Calculated properties

* Mg3WN4 (space group Pmn21): Boltzmann equation in r²SCAN wave-like tunneling fraction of the lattice thermal conductivity at 300 K from the Boltzmann transport equation with r2SCAN 0.62 %, max-to-min anisotropy ratio of the phonon thermal conductivity at 300 K from r²SCAN BTE calculations 1.29, smallest principal value of the lattice thermal conductivity tensor at 300 K from the Boltzmann transport equation with r²SCAN 31.36 W/(m·K), mean relative phonon linewidth at 300 K (BTE, r2SCAN) 0.65 %, r2SCAN direction-averaged lattice thermal conductivity κ$_{L}$ at 300 K 36.8 W/(m·K)
* PdTiF6 (space group R-3): Boltzmann equation in r²SCAN wave-like tunneling fraction of the lattice thermal conductivity at 300 K from the Boltzmann transport equation with r2SCAN 6.00 %, mean relative phonon linewidth at 300 K (BTE, r2SCAN) 3.30 %
* wurtzite-stannite copper zinc silicon selenide: Boltzmann equation in r²SCAN wave-like tunneling fraction of the lattice thermal conductivity at 300 K from the Boltzmann transport equation with r2SCAN 3.00 %, max-to-min anisotropy ratio of the phonon thermal conductivity at 300 K from r²SCAN BTE calculations 1.25, smallest principal value of the lattice thermal conductivity tensor at 300 K from the Boltzmann transport equation with r²SCAN 4.36 W/(m·K), mean relative phonon linewidth at 300 K (BTE, r2SCAN) 2.10 %, r2SCAN direction-averaged lattice thermal conductivity κ$_{L}$ at 300 K 4.93 W/(m·K)
* HfZrS6 (space group Pm): Boltzmann equation in r²SCAN+rVV10 wave-like tunneling fraction of the lattice thermal conductivity at 300 K from the Boltzmann transport equation with r2SCAN 0.99 %, maximum-to-minimum directional phonon thermal conductivity ratio at 300 K from vdW-corrected r²SCAN 12.8, smallest principal value of the lattice thermal conductivity tensor at 300 K from the Boltzmann transport equation with r²SCAN 1.68 W/(m·K), r2SCAN+vdW average phonon linewidth-to-frequency ratio at 300 K 1.2 %, BTE-calculated mean phonon thermal conductivity κ$_{ph}$ at 300 K using the r²SCAN functional 11.21 W/(m·K)
* chalcopyrite zinc silicon arsenide: Boltzmann equation in r²SCAN wave-like tunneling fraction of the lattice thermal conductivity at 300 K from the Boltzmann transport equation with r2SCAN 0.71 %, max-to-min anisotropy ratio of the phonon thermal conductivity at 300 K from r²SCAN BTE calculations 1.08, smallest principal value of the lattice thermal conductivity tensor at 300 K from the Boltzmann transport equation with r²SCAN 20.80 W/(m·K), mean relative phonon linewidth at 300 K (BTE, r2SCAN) 0.46 %, r2SCAN direction-averaged lattice thermal conductivity κ$_{L}$ at 300 K 21.98 W/(m·K); vs lab value: thermal conductivity 0.14 W/(cm K), or 14 W/(m K) (300 K)
* hafnium disulfide (space group P-3m1): Boltzmann equation in r²SCAN+rVV10 wave-like tunneling fraction of the lattice thermal conductivity at 300 K from the Boltzmann transport equation with r2SCAN 1.00 %, mean relative phonon linewidth at 300 K (BTE, r2SCAN) 2.80 %
* Sb2Te3 (space group R-3m): Boltzmann equation in r²SCAN+rVV10 wave-like tunneling fraction of the lattice thermal conductivity at 300 K from the Boltzmann transport equation with r2SCAN 10.00 %, max-to-min anisotropy ratio of the phonon thermal conductivity at 300 K from r²SCAN BTE calculations 2.88, smallest principal value of the lattice thermal conductivity tensor at 300 K from the Boltzmann transport equation with r²SCAN 0.71 W/(m·K), mean relative phonon linewidth at 300 K (BTE, r2SCAN) 3.20 %, r²SCAN+rVV10 κ$_{l}$,avg at T = 300 K 1.6 W/(m·K); vs lab value: thermal conductivity 2.4 W/(m K) (tetradymite, 300 K)
* beta-lead tellurite: Boltzmann equation in r²SCAN+rVV10 wave-like tunneling fraction of the lattice thermal conductivity at 300 K from the Boltzmann transport equation with r2SCAN 29.31 %, max-to-min anisotropy ratio of the phonon thermal conductivity at 300 K from r²SCAN BTE calculations 1.03, smallest principal value of the lattice thermal conductivity tensor at 300 K from the Boltzmann transport equation with r²SCAN 0.97 W/(m·K), mean relative phonon linewidth at 300 K (BTE, r2SCAN) 5.40 %, BTE-calculated mean phonon thermal conductivity κ$_{ph}$ at 300 K using the r²SCAN functional 0.99 W/(m·K)
* zirconium trisulfide (space group P2$_{1}$/m): Boltzmann equation in r²SCAN+D4 wave-like tunneling fraction of the lattice thermal conductivity at 300 K from the Boltzmann transport equation with r2SCAN 1.00 %, BTE-calculated mean phonon thermal conductivity κ$_{ph}$ at 300 K using the r²SCAN functional 12.07 W/(m·K), r2SCAN+vdW average phonon linewidth-to-frequency ratio at 300 K 1.1 %, smallest principal value of the lattice thermal conductivity tensor at 300 K from the Boltzmann transport equation with r²SCAN 1.45 W/(m·K), maximum-to-minimum directional phonon thermal conductivity ratio at 300 K from vdW-corrected r²SCAN 16.11
* KPrTe$_{4}$ (space group P4/nbm): Boltzmann equation in r²SCAN wave-like tunneling fraction of the lattice thermal conductivity at 300 K from the Boltzmann transport equation with r2SCAN 8.48 %, max-to-min anisotropy ratio of the phonon thermal conductivity at 300 K from r²SCAN BTE calculations 3.35, smallest principal value of the lattice thermal conductivity tensor at 300 K from the Boltzmann transport equation with r²SCAN 0.45 W/(m·K), mean relative phonon linewidth at 300 K (BTE, r2SCAN) 2.70 %, BTE-calculated mean phonon thermal conductivity κ$_{ph}$ at 300 K using the r²SCAN functional 1.16 W/(m·K), mean phonon thermal conductivity κ$_{ph}$ at 300 K and 20 nm grain size calculated with the r2SCAN functional 0.641 W/(m·K)
* CaGd$_{2}$O$_{4}$ (space group Fd-3m): Boltzmann equation in r²SCAN wave-like tunneling fraction of the lattice thermal conductivity at 300 K from the Boltzmann transport equation with r2SCAN 3.00 %, r2SCAN average phonon linewidth-to-frequency ratio at 300 K 2.0 %
* stannite Cu$_{2}$HgGeTe$_{4}$ (space group I-42m): Boltzmann equation in r²SCAN wave-like tunneling fraction of the lattice thermal conductivity at 300 K from the Boltzmann transport equation with r2SCAN 2.62 %, mean relative phonon linewidth at 300 K (BTE, r2SCAN) 2.32 %
* K$_{2}$MnCr$_{2}$S$_{6}$ (space group C2/m): Boltzmann equation in r²SCAN wave-like tunneling fraction of the lattice thermal conductivity at 300 K from the Boltzmann transport equation with r2SCAN 5.59 %, mean relative phonon linewidth at 300 K (BTE, r2SCAN) 1.16 %
* HfNF (space group P21/c): Boltzmann equation in r²SCAN wave-like tunneling fraction of the lattice thermal conductivity at 300 K from the Boltzmann transport equation with r2SCAN 7.24 %, max-to-min anisotropy ratio of the phonon thermal conductivity at 300 K from r²SCAN BTE calculations 2.31, smallest principal value of the lattice thermal conductivity tensor at 300 K from the Boltzmann transport equation with r²SCAN 3.55 W/(m·K), mean relative phonon linewidth at 300 K (BTE, r2SCAN) 2.54 %, BTE-calculated mean phonon thermal conductivity κ$_{ph}$ at 300 K using the r²SCAN functional 6.09 W/(m·K), mean phonon thermal conductivity κ$_{ph}$ at 300 K and 20 nm grain size calculated with the r2SCAN functional 3.92 W/(m·K)
* β-lead(II) oxide (space group Pbcm): Boltzmann equation in r²SCAN+rVV10 wave-like tunneling fraction of the lattice thermal conductivity at 300 K from the Boltzmann transport equation with r2SCAN 6.57 %, max-to-min anisotropy ratio of the phonon thermal conductivity at 300 K from r²SCAN BTE calculations 5.22, lowest directional κ$_{L}$ at 300 K (r2SCAN+vdW) 1.38 W/(m·K), r2SCAN+vdW average phonon linewidth-to-frequency ratio at 300 K 3.9 %, BTE-calculated mean phonon thermal conductivity κ$_{ph}$ at 300 K using the r²SCAN functional 4.02 W/(m·K); vs lab value: PbO (phase not stated): thermal conductivity 2.77 W/(m K) (ceramic, 311 K, bulk density 7.98 g/cm3, not fully dense)
* Mg$_{2}$Al$_{2}$Se$_{5}$ (space group P-3m1): Boltzmann equation in r²SCAN+rVV10 wave-like tunneling fraction of the lattice thermal conductivity at 300 K from the Boltzmann transport equation with r2SCAN 1.97 %, maximum-to-minimum directional phonon thermal conductivity ratio at 300 K from vdW-corrected r²SCAN 7.8, smallest principal value of the lattice thermal conductivity tensor at 300 K from the Boltzmann transport equation with r²SCAN 1.07 W/(m·K), r2SCAN+vdW average phonon linewidth-to-frequency ratio at 300 K 1.9 %, BTE-calculated mean phonon thermal conductivity κ$_{ph}$ at 300 K using the r²SCAN functional 5.93 W/(m·K)